Calculated properties

* hexagonal SrNiO3 in P63/mmc, -1.5% uniaxial strain along [1-100]: r2SCAN+rVV10 (remark: doubtful) CBM effective mass 1.31 m_0
* TlNO2 in P3121, -1.2% biaxial strain in the (0001) plane: DFT (r2SCAN) CBM effective mass 1.01 m_0